{"formula": "rutile tin dioxide", "sg": "#136", "case": "biaxial ε∥ = -3%, (001) plane", "xc": "rigid-ion Morse (force field)", "lowest optical phonon frequency at Γ (imaginary shown as negative) [1/cm]": 134.7}
{"formula": "KMgAs", "sg": "#129", "case": "with the lattice vectors of KMgSb", "xc": "DFT (r2SCAN)", "lowest optical phonon frequency at Γ (imaginary shown as negative) [1/cm]": 76.71}
{"formula": "LuTaO₄ (lutetium tantalate)", "sg": "#119", "xc": "MACE-MPA-0 (machine-learned potential)", "lowest optical phonon frequency at Γ (imaginary shown as negative) [1/cm]": 59.66}
{"formula": "WO₃ (tungsten trioxide)", "sg": "#221", "case": "biaxial ε∥ = -0.5%, (001) plane", "xc": "PET-OMat-S (machine-learned potential)", "lowest optical phonon frequency at Γ (imaginary shown as negative) [1/cm]": 48.29}
{"formula": "Cs₂LiInI₆", "sg": "#123", "xc": "PET-MAD-S 1.6 (machine-learned potential)", "lowest optical phonon frequency at Γ (imaginary shown as negative) [1/cm]": -44.84}
{"formula": "InGa₃Al₂N₆", "sg": "#8", "xc": "PET-OMat-S+D3(BJ) (machine-learned potential)", "lowest optical phonon frequency at Γ (imaginary shown as negative) [1/cm]": 103.3}
{"formula": "GeSi₅N₈", "sg": "#6", "case": "uniaxially strained by -1.5% along [010]", "xc": "PET-MAD-S 1.6 (machine-learned potential)", "lowest optical phonon frequency at Γ (imaginary shown as negative) [1/cm]": 159.1}
{"formula": "Ni₅Au₃", "sg": "#139", "xc": "EAM (force field)", "lowest optical phonon frequency at Γ (imaginary shown as negative) [1/cm]": 22.38}
{"formula": "zinc-blende GaAs", "sg": "F-43m", "case": "-1.5% uniaxial strain along [111]", "xc": "revPBE", "lowest optical phonon frequency at Γ (imaginary shown as negative) [1/cm]": 253.2}
{"formula": "SnGe₃Se₄", "sg": "#65", "xc": "PET-OMat-S (machine-learned potential)", "lowest optical phonon frequency at Γ (imaginary shown as negative) [1/cm]": -110.0}
{"formula": "B27 titanium monosilicide", "case": "uniaxially strained by +0.5% along [010]", "xc": "DFT-PBEsol", "lowest optical phonon frequency at Γ (imaginary shown as negative) [1/cm]": 171.3}
{"formula": "PtCoNi6", "sg": "R-3m", "xc": "PET-OMat-S (machine-learned potential)", "lowest optical phonon frequency at Γ (imaginary shown as negative) [1/cm]": 57.51}
{"formula": "WGeSi", "sg": "#99", "xc": "MACE-MPA-0 (machine-learned potential)", "lowest optical phonon frequency at Γ (imaginary shown as negative) [1/cm]": 69.50}
{"formula": "HfSnO4", "sg": "I41/amd", "xc": "DFT-PBE", "lowest optical phonon frequency at Γ (imaginary shown as negative) [1/cm]": 75.20, "mean high-frequency relative permittivity": 4.886, "mean long-wavelength refractive index": 2.210, "birefringence n∥ − n⊥ relative to the optic axis": 0.232}
{"formula": "Pb₂TiSnO₆", "sg": "#25", "xc": "MACE-MPA-0 (machine-learned potential)", "lowest optical phonon frequency at Γ (imaginary shown as negative) [1/cm]": -40.80}
{"formula": "Lu₂TaPO₈", "sg": "#8", "xc": "SevenNet-l3i5 (machine-learned potential)", "lowest optical phonon frequency at Γ (imaginary shown as negative) [1/cm]": -414.3}